Calculated properties

rhombohedral Cs3Sm3PuS8 (cesium samarium plutonium sulfide) (R-3m, #166) was studied in r2SCAN+rVV10, where its effective density of valence states at 300 K equals 6.8e+19 per cm³, its distance to the next valence band of its spin equals 0.00 eV and its distance to the valence top of the other spin equals 0.42 eV.
monoclinic Tl2Ni(SO4)2·6H2O (P21/c, #14) was studied in r2SCAN+U, where its effective density of valence states at 300 K equals 6e+20 per cm³, its distance to the next valence band of its spin equals 0.00 eV and its distance to the valence top of the other spin equals 0.04 eV.
CeGdCu2O2S2 (P4mm) was studied in r²SCAN, where its effective density of valence states at 300 K equals 7.4e+20 per cm³, its distance to the next valence band of its spin equals 1.28 eV and its distance to the valence top of the other spin equals 1.31 eV.
triclinic MgTaF6 (magnesium tantalum fluoride) (P-1, #2) was studied in r²SCAN, where its effective density of valence states at 300 K equals 8.3e+20 per cm³.